the TS for the homogeneous vapor-phase exchange of ligands that converts RuH<sub>2</sub>Cl<sub>2</sub> and SiH<sub>4</sub> into RuH<sub>3</sub>Cl and SiH<sub>3</sub>Cl (step 2 of 2 along the singlet reaction coordinate) was studied in ωB97X-D3(BJ), where its Ru–Cl distance (bond broken in the reaction) equals 2.41 Å, its Ru-Cl MBO (bond broken on reaction) equals 0.74, its Si–H distance (bond broken in the reaction) equals 2.04 Å, its Si-H MBO (bond broken on reaction) equals 0.13, its ruthenium–hydrogen distance for the bond that the reaction forms equals 1.56 Å and its Mayer bond order for the ruthenium–hydrogen bond established in the course of the reaction equals 0.81. an intermediate in the gas-phase ligand-exchange reaction RuHCl(CO)<sub>3</sub> + BH<sub>3</sub> → RuH<sub>2</sub>(CO)<sub>3</sub> + BH<sub>2</sub>Cl (singlet state, old and new bonds both present) was studied in ωB97X-D3(BJ), where its Ru–Cl distance (bond broken in the reaction) equals 2.47 Å, its Ru-Cl MBO (bond broken on reaction) equals 0.49, its B–H distance (bond broken in the reaction) equals 1.37 Å, its B-H MBO (bond broken on reaction) equals 0.49, its ruthenium–hydrogen distance for the bond that the reaction forms equals 1.73 Å and its Mayer bond order for the ruthenium–hydrogen bond established in the course of the reaction equals 0.42. the product complex for the gas-phase ligand-exchange reaction RuHCl<sub>3</sub> + AlH<sub>3</sub> → RuH<sub>2</sub>Cl<sub>2</sub> + AlH<sub>2</sub>Cl (spin singlet) was studied in ωB97X-D3(BJ), where its Ru–Cl distance (bond broken in the reaction) equals 3.71 Å, its Ru-Cl MBO (bond broken on reaction) equals 0.03, its Al–H distance (bond broken in the reaction) equals 2.68 Å, its Al-H MBO (bond broken on reaction) equals 0.00, its ruthenium–hydrogen distance for the bond that the reaction forms equals 1.54 Å and its Mayer bond order for the ruthenium–hydrogen bond established in the course of the reaction equals 0.96.